Computed values

With r2SCAN+rVV10, we obtain for trigonal Mg2ZrBr6 [P3m1, trigonal] a ρ_calc of 4.44 g cm⁻³, a signed distance to the hull of all other phases (positive above) of 25 meV per atom and an atomization energy per atom of 3.68 eV per atom.
Calculations on UNI [P4/nmm] with r2SCAN+rVV10 (remark: the magnetic order is undecided) yield a maximum local magnetic moment of 1.61 μ_B, a magnetisation μ_0M of 0.32 T and an E(lowest non-FM order) − E(FM) of 0.0 meV per magnetic atom.
With r2SCAN+U, we obtain for KCrBr2F2 [P-62m] a maximum local magnetic moment of 2.44 μ_B, a magnetisation μ_0M of 0.00 T and an E(lowest non-FM order) − E(FM) of -17 meV per magnetic atom.
With r2SCAN, we obtain for La2MgAg2 [P4/mbm] an E_form of -0.26 eV per atom.
With r2SCAN+rVV10, we obtain for cubic PtI2 [Im-3m, cubic] a total magnetic moment per atom of 0.00 μB per atom.
Calculations on orthorhombic ScCuB4 [Cmmm, orthorhombic] with PBE yield an E_form of -0.37 eV per atom.
With LDA, we obtain for tetragonal Ir3Si [I4/mcm, tetragonal] (compare: mixture) a volume in the local-density approximation of 13.38 Å³/atom and a LDA-calculated formation enthalpy ΔH_f at 0 K of -0.404 eV per atom. When Ir3Si (I4/mcm) is measured, the formation enthalpy is -36.7 kcal/mol (298 K).
Calculations on hexagonal GdPtAs [P6_3mc, hexagonal] with r2SCAN yield an E_form of -1.34 eV per atom.